Simulation summary

Ti4N4SO in Cm, +2.25% shear strain between [001] and [010] by PBEsol => mean electron mass 1.01 electron masses
PbSiGe2 in P3m1, trigonal by PBE => lowest optical phonon at the zone centre (negative if imaginary) 28.96 cm⁻¹
ordered W0.5Mo0.5Te2 in P21/m, monoclinic, (001)-plane biaxial strain: +1.6% by PBE+D3(BJ) => lattice constant a 6.394 Å, lattice constant b 3.538 Å, lattice constant c 13.23 Å, density 8.796 g/cm³, mean distance to the nearest neighbour 2.743 Å, shortest distance from Mo to its first shell of neighbours 2.702 Å
Ca2FeSbO6 in P4/mmm, tetragonal by LAK => density of states within about 0.2 eV of the Fermi level 0.080 states/eV per atom, spin polarisation near the Fermi level -52.60 %, largest spin moment on one atom 4.123 μB